formula, theory, remark, "standard deviation across sites of the occupied Kohn–Sham hydrogen level, in the -1 charge state [eV]"
interstitial H in amorphous In-Sn-Zn oxide (In:Sn:Zn = 3:1:2), HISS, a learned potential made the glass; leaves out levels buried in the valence band, 0.18